First-principles data

Task: estimate the r²SCAN result for interstitial H in a non-crystalline In-Ga-Sn mixed oxide (In:Ga:Sn = 4:1:1 by moles of metal) (mean over O sites bonded to 2 In + 2 Sn) (remark: a learned potential made the glass; not checked against measurements).
Answer: relative site energy versus the average O site (q = +1) 0.30 eV